Calculated properties

Ge-Ge scission by HF₂⁻(aq) (Ge model cluster: GeH₂(GeH₃)-GeH₃), 4 further explicit waters, etchant at 1 mol/L, direct path with no adduct | ωB97M-V/SMD//B3LYP-D4 (remark: this method missed its lab check; the vibrations don't confirm a saddle) | Gibbs energy of the second transition state relative to the separated reactants (H transfer, 25 °C) 142.3 kJ/mol
Hf–O bond cleavage in Hf(OH)₃-OHf(OH)₃ (a cluster model of HfO₂) by H₃PO₄ in aqueous solution, 4 further explicit waters, etchant at 1 mol/L, a path on which the metal first binds the new group | LC-ωPBE-D3(BJ)/SMD//B3LYP-D4 (remark: this method missed its lab check; in ωB97M-V/SMD it lies below a neighboring minimum, so is no barrier from that side; includes the metal's uptake of water; the metal may hold too few waters; forms with a further bridge, which can be much lower, were left out) | Gibbs energy of the second transition state relative to the separated reactants (H transfer, 25 °C) -135.0 kJ/mol
the aqueous cleavage of the Si-Ge bond of SiH-Ge at a corner of a ten-atom cage cut from silicon and capped with H, as on a (111) face, with Si elsewhere (a cluster model of SiGe) by water, 3 further explicit waters, in pure water, associative path | r2SCAN-D4/SMD//B3LYP-D4 (remark: this method missed its lab check; no saddle was found, so a constrained structure stands in for it) | Gibbs energy of the second transition state relative to the separated reactants (Si-Ge breaks, 25 °C) 119.5 kJ/mol
aqueous-phase oxidation of In(OH)₂(H₂O)-PH₂ (a cluster representing InP) at the In-P bond by the HO₂⁻ ion, 3 further explicit waters, etchant at 1 mol/L, multistep oxidation | ωB97M-V/C-PCM//B3LYP-D4 (remark: this method missed its lab check; in ωB97M-V/SMD it lies below a neighboring minimum, so is no barrier from that side; includes the metal's uptake of water; the metal may hold too few waters) | Gibbs energy of the second transition state relative to the separated reactants (In-O forms, 25 °C) -360.3 kJ/mol